Computed values

formula  space group  system  theory  result
Ge3Se4  C2/m  (010) plane strained biaxially by -1.6%  r²SCAN  V/N 22.5 Å³ per atom
Cu2TeI6  R-3  -  PET-MAD-S 1.6+D3(BJ) (machine-learned potential)  C44 5.92 GPa; Poisson's ratio (Voigt–Reuss–Hill average) 0.282
bcc elemental tantalum  -  (111) plane strained biaxially by +0.5%  PET-MAD-S 1.6 (machine-learned potential)  energy difference ΔE with respect to the unstrained lattice 0.578 meV per atom; ⟨σ∥⟩ (tension positive) 0.999 GPa
CsRbHgTe  P4222  -  GW (G0W0 from r²SCAN)  calculated E_gap 2.91 eV
HfRh5  Cmmm  (001) plane strained biaxially by +1%  r²SCAN  mean density of states in a window of roughly ±0.2 eV centred on EF 1.108 states/eV per atom; energy difference ΔE with respect to the unstrained lattice 3.315 meV per atom; ⟨σ∥⟩ (tension positive) 3.504 GPa
HfNbW2Si2  Amm2  -  MACE-MPA-0 (machine-learned potential)  V/N 15.9 Å³ per atom
Mg3CdHgSeTe4  Cm  -  evGW0@r²SCAN  calculated Eg^dir 2.395 eV
SrCaW2O8  I-4  -  GGA-PBEsol  V/N 13.7 Å³ per atom
IrTl2BiO8  Cmmm  -  r²SCAN  a 6.916 Å; lattice constant b 7.157 Å; c lattice constant 6.632 Å; crystal density 9.488 g cm⁻³; mean NN distance 2.029 Å
Ba3BiAs4  Immm  uniaxial strain ∥ [001]: +1.5%  r²SCAN  a 4.862 Å; lattice constant b 6.444 Å; c lattice constant 17.41 Å; crystal density 5.605 g cm⁻³; mean NN distance 2.868 Å; minimum first-shell distance around As 2.446 Å
Mg2HfGeO6  R3  R3 ordered phase, 100% dissimilar pairs  SCAN  calculated E_gap 5.13 eV
Ge2HfSiO8  Pmmm  -  TPSS  direction-averaged hole mass mh (harmonic mean) 1.707 mₑ